compound	space group	method	result
Na$_{2}$ZnAsH	P2$_{1}$/m	r2SCAN	quadrupole coupling size (As) 35.0 MHz; highest NQR line (As) 18.0 MHz; field gradient Vzz (H) 0.55 ×10²¹ V/m²; field gradient's asymmetry (H) 0.06; quadrupole coupling size (H) 0.038 MHz; highest NQR line (H) 0.029 MHz
Nb$_{5}$Ru$_{6}$Ge	Immm	r2SCAN	states at the Fermi level 0.76 per eV per atom
C38-type MnAlGe	-	r2SCAN	resistivity times mean free path along worst axis 20.7 ×10⁻¹⁶ Ω m²; spin polarisation of current 43 %
LiBiW2O8	P2/c	r2SCAN	electron density of states mass 3.4 m_e; effective density of conduction states at 300 K 1.6e+20 per cm³; distance to the next conduction band 0.03 eV; hole mass 0.64 m_e; hole density of states mass 0.68 m_e; effective density of valence states at 300 K 1.4e+19 per cm³
WMo$_{14}$Cr	P4/mmm	r2SCAN	electrons per atom (filled shells, W 5d) 4.8; band centre from the Fermi level (filled shells, W 5d) -3.06 eV; electrons per atom (filled shells, Mo 4d) 5.2; band centre from the Fermi level (filled shells, Mo 4d) -2.97 eV; electrons per atom (filled shells, Cr 3d) 5.0; band centre from the Fermi level (filled shells, Cr 3d) -2.21 eV
CsKFe$_{2}$Br$_{8}$	P-1	HSE06	theoretical band gap 3.04 eV
Heusler Ru2TiSn	Fm-3m	r2SCAN shifted to the HSE06 gap	direct absorption at 589 nm 29 per μm; efficiency of an ideal solar cell 0.5 μm thick by direct absorption 21.6 %
Ca2Pt3Cu	R-3m	r2SCAN	nearest neighbours (Pt–Cu) 2.62 Å; nearest neighbours (Ca–Pt) 3.04 Å
ScMg$_{2}$CBi	P4/mmm	r2SCAN	interband ε2 (3 eV) 14; interband ε2 (5 eV) 9.0
RbOsO4	I41/a	r2SCAN	quadrupole coupling size (O) 4.23 MHz; highest NQR line (O) 1.14 MHz
CoNi$_{5}$Pt$_{6}$	Immm	r2SCAN	volume 13.2 Å³/atom
TlMnBr$_{4}$	P-1	r2SCAN+U+rVV10	mean Bader charge (Tl) 0.70 e; mean Bader charge (Mn) 1.42 e; mean Bader charge (Br) -0.53 e
PdInIrO$_{6}$	P-31c	r2SCAN	mean spins with what they induce (Ir) 1.95 μB
La$_{2}$Sb$_{5}$	P2$_{1}$/m	r2SCAN+rVV10	electrons per atom (filled shells, Sb 5p) 3.3; band centre from the Fermi level (filled shells, Sb 5p) -2.55 eV
C$_{12}$H$_{14}$ClN$_{3}$	P-1	r2SCAN+rVV10	electrons per atom (filled shells, Cl 3p) 5.1; band centre from the valence band top (filled shells, Cl 3p) -4.34 eV
MgIr$_{3}$Al$_{2}$	Cmmm	r2SCAN	mean Bader basin volume (Mg) 4.5 Å³; mean Bader basin volume (Ir) 23.0 Å³; mean Bader basin volume (Al) 4.3 Å³